Task: estimate the HSE06 + SOC result for Cu2MoS4 (space group P-42m).
Answer: thermopower of the undoped material at 900 K assuming DOS-proportional scattering 187 uV/K

Q: What does r²SCAN + SOC give for trigonal Se (space group P3121) (remark: The undoped crystal's own electrons and holes change the coefficient by 10 μV/K or more up to 10¹⁸ per cm³ at 900 K, and the second set's often at heavier doping and lower temperature too. Those values hang on the gap, and on giving electrons and holes the same relaxation time. r2SCAN usually makes a gap too narrow. HSE06 gives these bands a gap of 1.54 eV)?
A: The thermopower of the undoped material at 600 K assuming DOS-proportional scattering is -816 uV/K and the thermopower of the undoped material at 900 K assuming DOS-proportional scattering is -507 uV/K.

Q: What does r²SCAN + SOC give for Cu2CdGeTe2S2 (space group Fmm2) (remark: The undoped crystal's own electrons and holes change the coefficient by 10 μV/K or more up to 10¹⁸ per cm³ at 300 K, up to 10¹⁹ at 600 K and up to 10²⁰ at 900 K, and the second set's often at heavier doping and lower temperature too. Those values, of which some even have their sign reversed, hang on the gap, and on giving electrons and holes the same relaxation time. r2SCAN usually makes a gap too narrow. HSE06 gives these bands a gap of 0.72 eV)?
A: The thermopower of the undoped material at 300 K assuming DOS-proportional scattering is -311 uV/K, the thermopower of the undoped material at 600 K assuming DOS-proportional scattering is -203 uV/K and the thermopower of the undoped material at 900 K assuming DOS-proportional scattering is -156 uV/K.

Task: estimate the r²SCAN + SOC result for marcasite FeS₂ (remark: The undoped crystal's own electrons and holes change the coefficient by 10 μV/K or more up to 10¹⁸ per cm³ at 900 K, and the second set's often at heavier doping and lower temperature too. Those values hang on the gap, and on giving electrons and holes the same relaxation time. r2SCAN usually makes a gap too narrow. HSE06 gives these bands a gap of 2.24 eV).
Answer: thermopower of the undoped material at 600 K assuming DOS-proportional scattering 478 uV/K and thermopower of the undoped material at 900 K assuming DOS-proportional scattering 125 uV/K

Task: estimate the r²SCAN + SOC result for Ag₂Al₂Te₃S (space group C2).
Answer: thermopower of the undoped material at 900 K assuming DOS-proportional scattering -912 uV/K

Q: What does r²SCAN + SOC give for SbSiTe₃ (space group R3̄) (remark: The undoped crystal's own electrons and holes change the coefficient by 10 μV/K or more up to 10¹⁸ per cm³ at 600 K and up to 10¹⁹ at 900 K, and the second set's often at heavier doping and lower temperature too. Those values hang on the gap, and on giving electrons and holes the same relaxation time. r2SCAN usually makes a gap too narrow. HSE06 gives these bands a gap of 0.66 eV)?
A: The thermopower of the undoped material at 300 K assuming DOS-proportional scattering is -834 uV/K, the thermopower of the undoped material at 600 K assuming DOS-proportional scattering is -414 uV/K and the thermopower of the undoped material at 900 K assuming DOS-proportional scattering is -250 uV/K.

Task: estimate the HSE06 + SOC result for SrGaAlTe₄ (space group P4/nbm).
Answer: thermopower of the undoped material at 900 K assuming DOS-proportional scattering -738 uV/K

Q: What does HSE06 + SOC give for Hf₂ZrSe₆ (space group C2/m)?
A: The thermopower of the undoped material at 600 K assuming DOS-proportional scattering is 432 uV/K and the thermopower of the undoped material at 900 K assuming DOS-proportional scattering is 246 uV/K.

Q: What does HSE06 + SOC give for Ag₃BiCd₂O₆ (space group C2/m)?
A: The thermopower of the undoped material at 600 K assuming DOS-proportional scattering is -603 uV/K and the thermopower of the undoped material at 900 K assuming DOS-proportional scattering is -398 uV/K.

Task: estimate the r²SCAN + SOC result for BaZnSi (space group P6₃/mmc) (remark: The undoped crystal's own electrons and holes change the coefficient by 10 μV/K or more up to 10²¹ per cm³ at 300 K, up to 10²¹ at 600 K and up to 10²¹ at 900 K, and the second set's often at heavier doping and lower temperature too. Those values, of which some even have their sign reversed, hang on the overlap, and on giving electrons and holes the same relaxation time. r2SCAN can close a real gap. HSE06 gives these bands no gap).
Answer: thermopower of the undoped material at 300 K assuming DOS-proportional scattering 1 uV/K, thermopower of the undoped material at 600 K assuming DOS-proportional scattering 3 uV/K and thermopower of the undoped material at 900 K assuming DOS-proportional scattering 9 uV/K

Task: estimate the HSE06 result for Er₂MgGe₂ (space group P4/mbm).
Answer: thermopower of the undoped material at 300 K assuming DOS-proportional scattering 4 uV/K, thermopower of the undoped material at 600 K assuming DOS-proportional scattering 5 uV/K and thermopower of the undoped material at 900 K assuming DOS-proportional scattering 5 uV/K

Q: What does HSE06 + SOC give for MgHg₄Se₅ (space group I4̄m2)?
A: The thermopower of the undoped material at 300 K assuming DOS-proportional scattering is -496 uV/K, the thermopower of the undoped material at 600 K assuming DOS-proportional scattering is -228 uV/K and the thermopower of the undoped material at 900 K assuming DOS-proportional scattering is -148 uV/K.

Q: What does r²SCAN + SOC give for MgBeSi₂P₄ (space group I4̄)?
A: The thermopower of the undoped material at 900 K assuming DOS-proportional scattering is -823 uV/K.

Task: estimate the r²SCAN + SOC result for InAlS₂ (space group C2/c) (remark: The undoped crystal's own electrons and holes change the coefficient by 10 μV/K or more up to 10¹⁸ per cm³ at 600 K and up to 10¹⁹ at 900 K, and the second set's often at heavier doping and lower temperature too. Those values hang on the gap, and on giving electrons and holes the same relaxation time. r2SCAN usually makes a gap too narrow. HSE06 gives these bands a gap of 0.92 eV).
Answer: thermopower of the undoped material at 600 K assuming DOS-proportional scattering -563 uV/K and thermopower of the undoped material at 900 K assuming DOS-proportional scattering -380 uV/K

Task: estimate the r²SCAN + SOC result for YAuGe (space group P63mc) (remark: The undoped crystal's own electrons and holes change the coefficient by 10 μV/K or more up to 10²⁰ per cm³ at 300 K, up to 10²⁰ at 600 K and up to 10²⁰ at 900 K, and the second set's often at heavier doping and lower temperature too. Those values, of which some even have their sign reversed, hang on the overlap, and on giving electrons and holes the same relaxation time. r2SCAN can close a real gap. HSE06 gives these bands no gap).
Answer: thermopower of the undoped material at 300 K assuming DOS-proportional scattering 99 uV/K, thermopower of the undoped material at 600 K assuming DOS-proportional scattering 62 uV/K and thermopower of the undoped material at 900 K assuming DOS-proportional scattering 48 uV/K

Q: What does HSE06 + SOC give for Ag₂ZnSnTeS₃ (space group Cm)?
A: The thermopower of the undoped material at 600 K assuming DOS-proportional scattering is -719 uV/K and the thermopower of the undoped material at 900 K assuming DOS-proportional scattering is -467 uV/K.

Task: estimate the r²SCAN + SOC result for Li2La2Si3 (space group Cmcm) (remark: The undoped crystal's own electrons and holes change the coefficient by 10 μV/K or more up to 10²⁰ per cm³ at 300 K, up to 10²¹ at 600 K and up to 10²¹ at 900 K, and the second set's often at heavier doping and lower temperature too. Those values, of which some even have their sign reversed, hang on the overlap, and on giving electrons and holes the same relaxation time. r2SCAN can close a real gap. HSE06 gives these bands no gap).
Answer: thermopower of the undoped material at 300 K assuming DOS-proportional scattering 16 uV/K, thermopower of the undoped material at 600 K assuming DOS-proportional scattering 18 uV/K and thermopower of the undoped material at 900 K assuming DOS-proportional scattering 15 uV/K

Task: estimate the HSE06 + SOC result for ScInSe₂ (space group R3̄m).
Answer: thermopower of the undoped material at 300 K assuming DOS-proportional scattering 736 uV/K, thermopower of the undoped material at 600 K assuming DOS-proportional scattering 391 uV/K and thermopower of the undoped material at 900 K assuming DOS-proportional scattering 271 uV/K

Task: estimate the r²SCAN + SOC result for HgBeSe₂ (space group I4̄2d).
Answer: thermopower of the undoped material at 900 K assuming DOS-proportional scattering -718 uV/K

Q: What does r²SCAN + SOC give for PdSeO₃ (space group C2/m) (remark: The undoped crystal's own electrons and holes change the coefficient by 10 μV/K or more up to 10¹⁸ per cm³ at 600 K and up to 10¹⁹ at 900 K, and the second set's often at heavier doping and lower temperature too. Those values, of which some even have their sign reversed, hang on the gap, and on giving electrons and holes the same relaxation time. r2SCAN usually makes a gap too narrow. HSE06 gives these bands a gap of 2.18 eV)?
A: The thermopower of the undoped material at 600 K assuming DOS-proportional scattering is -461 uV/K and the thermopower of the undoped material at 900 K assuming DOS-proportional scattering is -326 uV/K.

Q: What does r²SCAN + SOC give for RhPO4 (space group Imma) (remark: The undoped crystal's own electrons and holes change the coefficient by 10 μV/K or more up to 10¹⁸ per cm³ at 900 K, and the second set's often at heavier doping and lower temperature too. Those values hang on the gap, and on giving electrons and holes the same relaxation time. r2SCAN usually makes a gap too narrow. HSE06 gives these bands a gap of 3.14 eV)?
A: The thermopower of the undoped material at 900 K assuming DOS-proportional scattering is -762 uV/K.

Q: What does r²SCAN + SOC give for Ag2SiSe3 (space group Cmc21) (remark: The undoped crystal's own electrons and holes change the coefficient by 10 μV/K or more up to 10¹⁸ per cm³ at 900 K, and the second set's often at heavier doping and lower temperature too. Those values hang on the gap, and on giving electrons and holes the same relaxation time. r2SCAN usually makes a gap too narrow. HSE06 gives these bands a gap of 1.47 eV)?
A: The thermopower of the undoped material at 600 K assuming DOS-proportional scattering is -781 uV/K and the thermopower of the undoped material at 900 K assuming DOS-proportional scattering is -522 uV/K.

Q: What does r²SCAN + SOC give for HfPtGe (space group Pnma) (remark: The undoped crystal's own electrons and holes change the coefficient by 10 μV/K or more up to 10²⁰ per cm³ at 300 K, up to 10²¹ at 600 K and up to 10²¹ at 900 K, and the second set's often at heavier doping and lower temperature too. Those values, of which some even have their sign reversed, hang on the overlap, and on giving electrons and holes the same relaxation time. HSE06 gives these bands no gap)?
A: The thermopower of the undoped material at 300 K assuming DOS-proportional scattering is -16 uV/K, the thermopower of the undoped material at 600 K assuming DOS-proportional scattering is -33 uV/K and the thermopower of the undoped material at 900 K assuming DOS-proportional scattering is -38 uV/K.

Task: estimate the HSE06 + SOC result for Cu₂WSe₄ (space group I4̄2m).
Answer: thermopower of the undoped material at 900 K assuming DOS-proportional scattering 910 uV/K

Task: estimate the r²SCAN + SOC result for Sr₆GaN₅ (space group P6₃/mcm) (remark: The undoped crystal's own electrons and holes change the coefficient by 10 μV/K or more up to 10¹⁹ per cm³ at 600 K and up to 10²⁰ at 900 K, and the second set's often at heavier doping and lower temperature too. Those values, of which some even have their sign reversed, hang on the gap, and on giving electrons and holes the same relaxation time. r2SCAN usually makes a gap too narrow. HSE06 gives these bands a gap of 1.17 eV).
Answer: thermopower of the undoped material at 300 K assuming DOS-proportional scattering -895 uV/K, thermopower of the undoped material at 600 K assuming DOS-proportional scattering -450 uV/K and thermopower of the undoped material at 900 K assuming DOS-proportional scattering -295 uV/K

Q: What does r²SCAN + SOC give for Sr4Bi6O19 (space group I23) (remark: The undoped crystal's own electrons and holes change the coefficient by 10 μV/K or more up to 10¹⁹ per cm³ at 600 K and up to 10²⁰ at 900 K, and the second set's often at heavier doping and lower temperature too. Those values, of which some even have their sign reversed, hang on the gap, and on giving electrons and holes the same relaxation time. r2SCAN usually makes a gap too narrow. HSE06 gives these bands a gap of 1.57 eV; The holes are so heavy that they may hop rather than move in bands, which the calculation assumes)?
A: The thermopower of the undoped material at 600 K assuming DOS-proportional scattering is -521 uV/K and the thermopower of the undoped material at 900 K assuming DOS-proportional scattering is -333 uV/K.

Task: estimate the r²SCAN + SOC result for Ca2AgSi3 (space group Fmmm) (remark: The undoped crystal's own electrons and holes change the coefficient by 10 μV/K or more up to 10²¹ per cm³ at 300 K, up to 10²¹ at 600 K and up to 10²¹ at 900 K, and the second set's often at heavier doping and lower temperature too. Those values, of which some even have their sign reversed, hang on the overlap, and on giving electrons and holes the same relaxation time. r2SCAN can close a real gap. HSE06 gives these bands no gap).
Answer: thermopower of the undoped material at 300 K assuming DOS-proportional scattering -5 uV/K, thermopower of the undoped material at 600 K assuming DOS-proportional scattering -6 uV/K and thermopower of the undoped material at 900 K assuming DOS-proportional scattering -8 uV/K

Q: What does r²SCAN + SOC give for MoTe₂ (space group P6̄m2) (remark: The undoped crystal's own electrons and holes change the coefficient by 10 μV/K or more up to 10¹⁹ per cm³ at 900 K, and the second set's often at heavier doping and lower temperature too. Those values hang on the gap, and on giving electrons and holes the same relaxation time. r2SCAN usually makes a gap too narrow. HSE06 gives these bands a gap of 1.17 eV)?
A: The thermopower of the undoped material at 600 K assuming DOS-proportional scattering is -154 uV/K and the thermopower of the undoped material at 900 K assuming DOS-proportional scattering is -74 uV/K.

Task: estimate the HSE06 + SOC result for nevskite (BiSe) (space group P3̄m1).
Answer: thermopower of the undoped material at 300 K assuming DOS-proportional scattering -48 uV/K, thermopower of the undoped material at 600 K assuming DOS-proportional scattering -60 uV/K and thermopower of the undoped material at 900 K assuming DOS-proportional scattering -52 uV/K

Task: estimate the r²SCAN + SOC result for Zn3GaRhO6 (space group R3m) (remark: The undoped crystal's own electrons and holes change the coefficient by 10 μV/K or more up to 10¹⁸ per cm³ at 600 K and up to 10¹⁹ at 900 K, and the second set's often at heavier doping and lower temperature too. Those values, of which some even have their sign reversed, hang on the gap, and on giving electrons and holes the same relaxation time. r2SCAN usually makes a gap too narrow. HSE06 gives these bands a gap of 2.30 eV; The holes are so heavy that they may hop rather than move in bands, which the calculation assumes).
Answer: thermopower of the undoped material at 600 K assuming DOS-proportional scattering -680 uV/K and thermopower of the undoped material at 900 K assuming DOS-proportional scattering -454 uV/K

Task: estimate the HSE06 + SOC result for La₆Ge₃S₁₄ (space group P3).
Answer: thermopower of the undoped material at 900 K assuming DOS-proportional scattering -904 uV/K

Task: estimate the r²SCAN + SOC result for Ba₄AgSb₃O₁₂ (space group Im3̄m) (remark: The undoped crystal's own electrons and holes change the coefficient by 10 μV/K or more up to 10¹⁹ per cm³ at 600 K and up to 10²⁰ at 900 K, and the second set's often at heavier doping and lower temperature too. Those values, of which some even have their sign reversed, hang on the gap, and on giving electrons and holes the same relaxation time. r2SCAN usually makes a gap too narrow. HSE06 gives these bands a gap of 1.23 eV).
Answer: thermopower of the undoped material at 300 K assuming DOS-proportional scattering -674 uV/K, thermopower of the undoped material at 600 K assuming DOS-proportional scattering -344 uV/K and thermopower of the undoped material at 900 K assuming DOS-proportional scattering -235 uV/K